crystal  symmetry  case  functional  remark  result
detachment of the CCHCHCHCH ring from Ir(cyclo[CCHCHCHCH])* on Ir(100), with both the ring and Ir remaining adsorbed  -  -  harmonic transition-state theory on r2SCAN+rVV10//rev-vdW-DF2  the same calculation in rev-vdW-DF2 missed its lab check on barriers  lg(k_rev/s⁻¹) at 300 °C, site-normalised, unit coverages 10.0
wurtzite InN  P63mc  Au at an interstitial site (Au_i)  DFT-r2SCAN  -  nearest-neighbour Au–N distance, charge state +1 2.02 angstrom
bare Au(111)  -  ordered monolayer of the amine C6H7N (R-NH2 → RNH2*, R = phenyl), 3.92 molecules per nm², 2 per cell  rev-vdW-DF2  this kind of calculation missed its lab check; such changes were mostly too negative; without the herringbone reconstruction; not every molecule is bonded to the surface  work function shift ΔΦ on coating -1.36 eV
indium vacancy near the interface between Al2O3 and As-terminated In0.5Ga0.5As(001)  -  8.4 Å into the In0.5Ga0.5As from interface 2, the lower As-terminated (001) face of In0.5Ga0.5As against Al2O3, at a site bonded to 4 As, Fermi level at the VBM of In0.5Ga0.5As, against tetragonal In  DFT-HSE06  one site in one model; the defect moves or rebonds away from this site; a hybrid's energy for a metal is a doubtful reference; not checked against measurements  defect formation energy in charge state +3 2.69 eV; defect formation energy in charge state +2 3.03 eV; defect formation energy in charge state 0 3.60 eV
the reaction SiH2I2* → SiH2I* + I* on Si-terminated C54-TiSi2(111) precovered with 1.7 C6H6 per nm²  -  1.82 nm² cell  optB88-vdW//rev-vdW-DF2  the same calculation in rev-vdW-DF2 missed its lab check on clean surfaces' barriers; the saddle has no imaginary mode on a rigid slab; the clean surface was searched harder than the layer; the clean surface's value is doubtful; the clean surface's cell may differ in width  transition-state energy relative to that on the clean surface, both referenced to the gas phase -1.17 eV
4H-SiC  P63mc  B-P pair (BSi–PSi), 4H polytype, charge 0, Cs symmetry  DFT-r2SCAN  the defect has a further local mode, which wasn't calculated  mean separation of the defect's phosphorus atom from 4 neighbouring carbon atoms 1.828 angstrom; mean separation of the defect's boron atom from 3 neighbouring carbon atoms 1.753 angstrom; total magnetic moment (spin contribution) 0 μB
surplus Co atom in BPSG with three B and two P atoms per 14 Si atoms  -  charge 0, mean over cells' lowest sites  DFT-r2SCAN  the glass is a bond-switching model  Bader partial charge of cobalt 1.39 e; total spin moment M_tot 3 μB
cubic MgZn3Se4  P-43m  Ga-on-Mg substitution (GaMg), an ordered alloy  DD-RSH-CAM  a lower state may be missing; a charge may not be stable; this method missed its lab check  trap level Et − Ev (1+/1−) 3.27 eV; trap depth Ec − Et (1+/1−) 0.10 eV
α-Al2O3  R-3c  C-Mg pair (CAl–MgAl), in its lowest form at each charge  DFT-r2SCAN  not checked against measurements  defect relaxation volume for q = 0 5.3 Å³; formation energy sensitivity to equibiaxial tensile strain in the (001) plane for the defect with charge 0, ∂E_form/∂ε -40 meV/%; minimum ∂E_form/∂ε over orientations, uniaxial tension along [100] with lateral relaxation, charge state 0 -27 meV/%; maximum ∂E_form/∂ε over orientations, uniaxial tension along [100] with lateral relaxation, charge state 0 -7 meV/%
bare GaN(10-10)  -  band of the antisymmetric Ga-N stretch of N bonded to three Ga and Hf (mixed with the symmetric Hf-N stretch of N bonded to three Ga and Hf; the highest in wavenumber of 3 such; one mode per cell) at the reacting site after the step HfCl4 → HfCl3* + Cl*, 1.0 nm² cell  DFT-PBEsol  the product may have lower forms  vibrational frequency in the harmonic approximation 689 cm-1
wet-etch step in which H3PO4 in water breaks the Si-O bond of the SiO2 cluster model Si(OH)3-OSiH3  -  6 further explicit waters, etchant at 1 mol/L, an alternative to the lowest path found, associative path  ωB97M-V/C-PCM//B3LYP-D4  this method missed its lab check  ΔG‡(25 °C, largest rise from reactants or any earlier minimum) 83.5 kJ mol⁻¹
a-SiO2 between two Ru(0001) contacts (1.1 extra O/nm²)  -  added O atom (bonded to 4 Ru at 1.91 to 1.93 Å; 3.5 Å into the electrode from the electrode's outer plane) at interstitial O (3.5 Å into the electrode from the electrode's outer plane) in a stack  r2SCAN ΔSCF  atoms' shifts narrowly missed their lab check; one small model of the interface  O 1s BE (vs. EF, calibrated to one measured line) 531.67 eV